Simulation summary

When Ir$_6$Y$_2$B in #225 is calculated with r2SCAN, the net magnetic moment μ is 0.00 μ_B/atom.
When NiMnSi$_2$ in #11 is calculated with r2SCAN, the net magnetic moment μ is 0.00 μ_B/atom.
We ran r²SCAN+rVV10 on C4N4S3 in Pbcn and found that its net magnetic moment μ is 0.00 μ_B/atom.
We ran r²SCAN+rVV10 on Ca4SnS5 in I4/mmm and found that its net magnetic moment μ is 0.00 μ_B/atom.